First-principles data

AlPd5Si (space group P4/mmm, no. 123)
functional: DFT (r2SCAN)
resistivity ρ at 300 K: 12 μΩ cm

Ruddlesden-Popper Mn2O7Sr3, at 300 K
functional: r2SCAN+U
median phonon group velocity (heat-carrying modes, minimum-κ direction): 3.1 km s⁻¹
median heat-carrier lifetime in the least thermally conductive direction: 22 ps